Formula & Method & r(Ti···N) of the scissile bond in the transition structure [Å] & ν‡ (magnitude of the imaginary frequency, fixed slab) [1/cm] & q_Bader(ads) at the TS [e] & ZPE(TS) − ZPE(reactant state) [eV] \\
\hline
reaction Ti(N(CH3)2)2(NH)* → Ti(N(CH3)2)(NH)* + N(CH3)2* on N/Ti-terminated TiN(100) & rev-vdW-DF2 & 2.98 & 148 & -0.65 & -0.03 \\